DFT results

Crystal; Space group; Theory; Remark; Maximum zone-center phonon frequency (no LO-TO splitting) [1/cm]
Sr2Br3F13; P-1; PBE0; without LO-TO splitting; 561
magnesium cadmium oxide (MgCdO2); R-3m; r2SCANh; without LO-TO splitting; 528
Na2Hf3O6(O2); P21/m; r2SCAN0; without LO-TO splitting; 952
La2O2(O2); P-1; r2SCAN+rVV10; without LO-TO splitting; 932
K2Hf3O6(O2); P21/m; r2SCAN0; without LO-TO splitting; 962
cubic PbZrO3; Pm-3m; r2SCANh; without LO-TO splitting; 554
Ti3GeO8; P2; HSE06; without LO-TO splitting; 832
mercury tantalum oxide (Hg2Ta2O7); Fd-3m; r2SCANh; without LO-TO splitting; 920